First-principles data

Compound	Symmetry	System	Method	Remark	Result
YNiSi	Pnma	at 600 K	r²SCAN	-	cubic forces at classical thermal displacements percent of harmonic 23; four phonon percent of heat carrying phonons scattering 16; tunnelling percent of conductivity 11
K<sub>2</sub>PbBe<sub>2</sub>F<sub>8</sub>	R-3m, No. 166	-	r²SCAN	has imaginary modes; without LO-TO splitting	highest zone-center phonon 857 cm-1